Q: What does r2SCAN meta-GGA give for an O atom (bonded to 2 In and 1 Ga; 3.28 Å from the defect) at an O vacancy holding one H (charge -1; as H on metal; the missing O was bonded to 3 In; nearest metals In at 1.9 Å, In at 1.9 Å, In at 2.0 Å, Zn at 2.9 Å and Ga at 3.5 Å) in non-crystalline InGaZnO4 formed by cooling at 3 kelvin per picosecond (remark: not checked against measurements; a learned potential made the glass; metals trap two of the electrons, and in HSE06 such forms are almost never as stable as charge +1; includes a lasting rearrangement of the glass; without the cell's charged background, about 0.2 eV higher per unit of positive charge; with the core hole its sign may differ)?
A: The ΔE_B(O 1s, initial state) with respect to the pristine-film O average is -0.15 eV and the initial-state O 1s core-level binding energy shift relative to the same atom in the defect-free structure is -0.05 eV.